Simulation summary

1. boron arsenate (BAsO<sub>4</sub>) (C222<sub>1</sub>, #20): HSE06 hybrid DFT calculated lowest direct bandgap 6.38 eV
2. Y3Zr2Sn3 (P63/mcm): r2SCAN meta-GGA volume 25.9 Å3/atom
3. intermetallic LiRh<sub>6</sub>In<sub>5</sub> (P2/m, #10): r2SCAN meta-GGA E<sub>f</sub> -0.51 eV/atom
4. CuPuOS (P4/nmm, #129): r2SCAN+rVV10 E<sub>f</sub> -2.05 eV/atom
5. Pb<sub>4</sub>Zr<sub>9</sub>N<sub>6</sub> (lead zirconium nitride) (R-3m, #166): r2SCAN meta-GGA volume 16.9 Å3/atom
6. intermetallic NbMnCo<sub>2</sub>(102) (P4/mmm, #123): r2SCAN meta-GGA vacuum work function 4.33 eV
7. La<sub>5</sub>Ge<sub>2</sub>Se<sub>2</sub> (P-3m1, #164): r2SCAN+D4 calculated density 5.76 g/cm³, N(E<sub>F</sub>) 0.489 per eV per atom
8. LaInSb (lanthanum indium antimonide) (P4/nmm, #129): a learned potential, on slabs that it relaxed and DFT didn't area-weighted surface energy of the Wulff shape (MLIP-relaxed slabs, no DFT relaxation) 0.58 J m⁻², surface area share of the dominant form in the equilibrium morphology (slabs relaxed by ML potential, not DFT) 53 %, equilibrium crystal shape (ECS) flatness (slabs relaxed by ML potential, not DFT) 1.31, elongation of the equilibrium crystal shape from slabs relaxed with a machine-learned potential rather than DFT 1, Wulff shape sphericity (MLIP-relaxed slabs, no DFT relaxation) 0.83
9. Cu2Zn3Br8 (P-4): r2SCAN+rVV10 shear modulus of elasticity 9 GPa, Young's modulus of elasticity 23 GPa
10. NbMoO4 (P21), (100) surface: r2SCAN meta-GGA E<sub>vac</sub> − E<sub>VBM</sub> 4.48 eV
11. Ta2IrAl3 (P63/mmc): r2SCAN meta-GGA resistivity ρ at 300 K 44.9 μΩ·cm
12. Pd<sub>4</sub>Pt<sub>2</sub>AsTe<sub>11</sub> (P-3m1, #164): r2SCAN meta-GGA volume 24.7 Å3/atom
13. ThTaN<sub>3</sub> (thorium tantalum nitride) (Cmcm, #63), (130)-oriented surface: r2SCAN meta-GGA surface energy per unit area 1.03 J m⁻²
14. Lu<sub>7</sub>RhGe<sub>4</sub>O<sub>20</sub> (P1, #1): HSE06 hybrid DFT calculated electronic band gap 3.67 eV
15. TlF<sub>3</sub>·H<sub>2</sub>O (Cm, #8): r2SCAN+rVV10 shear modulus of elasticity 18 GPa, Young's modulus of elasticity 50 GPa
16. Ir<sub>8</sub>Zn<sub>4</sub>GaSi<sub>3</sub> (iridium zinc gallium silicide) (P1, #1), hydrogen in an interstitial position (H<sub>i</sub>): r2SCAN meta-GGA single-atom hydrogen binding energy in the host -1.03 eV, volume change on inserting one H atom 4.1 Å3, change in total magnetization of the cell upon insertion of one H atom 0.00 μB
17. antiperovskite Mg<sub>3</sub>AsN (Pm-3m, #221): r2SCAN, with the LDA for the positron perfect-crystal positron annihilation lifetime 165 ps
18. CaTa2O6 (Pbcn): HSE06 hybrid DFT calculated electronic band gap 6.03 eV [expt.: CaTa2O6 (phase not stated): band gap = 4.0 eV]
19. MgZn2O3 (Cc): r2SCAN meta-GGA shear modulus of elasticity 45 GPa, Young's modulus of elasticity 121 GPa
20. HfTi7 (P-6m2): r2SCAN meta-GGA E<sub>f</sub> 0.03 eV/atom
21. Cs<sub>3</sub>YRu<sub>4</sub>Si<sub>2</sub>P<sub>2</sub> (P4/nmm, #129): r2SCAN+rVV10 net spin moment 0.00 μB per atom
22. cubic K<sub>2</sub>Sn<sub>2</sub>O<sub>3</sub>: HSE06 hybrid DFT net spin moment 0.00 μB per atom
23. Y<sub>2</sub>HfN<sub>2</sub>Se<sub>2</sub> (I4<sub>1</sub>/acd, #142): r2SCAN meta-GGA shear modulus of elasticity 63 GPa, Young's modulus of elasticity 154 GPa
24. Li<sub>4</sub>Ta<sub>3</sub>Mo<sub>4</sub>Re<sub>3</sub>N<sub>16</sub> (Amm2, #38): r2SCAN meta-GGA net spin moment 0.00 μB per atom
25. Hf3TaWSi3N (P-31m), (11-20) surface: DFT (PBEsol) surface energy per unit area 2.43 J m⁻²
26. Ag<sub>2</sub>Pd<sub>2</sub>O<sub>7</sub> (silver palladium oxide) (Fd-3m, #227): r2SCAN meta-GGA bulk modulus 177 GPa
27. LaLu(BO3)2 (R-3): r2SCAN meta-GGA volume 12.6 Å3/atom
28. intermetallic PdPt<sub>3</sub>Bi<sub>4</sub> (P-3m1, #164): DFT (PBEsol) volume 22.5 Å3/atom
29. intermetallic Mn<sub>2</sub>FeNiAl<sub>4</sub> (C2/m, #12): r2SCAN meta-GGA shear modulus of elasticity 76 GPa, Young's modulus of elasticity 189 GPa
30. GaSiTe (P6<sub>3</sub>mc, #186): r2SCAN+D4 interlayer sliding barrier 1.14 meV Å⁻²
31. Ba<sub>3</sub>SrCaO(O<sub>2</sub>)<sub>4</sub> (P4/nmm, #129): HSE06 hybrid DFT calculated electronic band gap 4.01 eV
32. CsLaTa<sub>2</sub>O<sub>7</sub> (cesium lanthanum tantalum oxide) (Pmc2<sub>1</sub>, #26), (100)-oriented surface: r2SCAN meta-GGA (remark: may be polar) surface energy per unit area 1.36 J m⁻²